Calculated properties

Ca$_{2}$Pt$_{3}$Au (R-3m, #166) by hybrid DFT (HSE06) → ΔE$_{f}$ -0.90 eV per atom
NbMo3S8 (R3m) by r2SCAN+D3(BJ) → ΔE$_{f}$ -1.12 eV per atom
InAl3As3Sb (P3m1) by DFT-PBEsol → ΔE$_{f}$ -0.26 eV per atom
ReRh2 (Cmcm) by DFT (r2SCAN) → ΔE$_{f}$ -0.19 eV per atom